initially bare NbN(100), after replacing 7.7 N per nm² by 3 F each, 0.78 nm² cell by r2SCAN+rVV10 (remark: a rebuilt layer, which a real surface needn't reach; from a provisional projection; r2SCAN+rVV10's magnetism here may be an artefact; the slab may be too thin) => avg. ICOHP(Nb–N) before modification (intact back bonds, lifted surface Nb bound to 2 added F) -2.99 eV, average ICOHP of the intact Nb–N back bonds after modification for a lifted surface Nb atom bonded to 2 added F -3.63 eV
GaN(10-10) whose top Ga and N atoms carry one OH and one H respectively, after adsorbing 2.0 HCl per nm², surface area of 0.99 nm² per cell by r2SCAN+rVV10 (remark: from a provisional projection) => baseline mean ICOHP per surviving Ga–N back bond, prior to modification, surface Ga that goes on to bond 1 added Cl -5.52 eV, final-state average ICOHP of the unbroken back bonds to N of surface Ga atoms having 1 added Cl neighbors -5.57 eV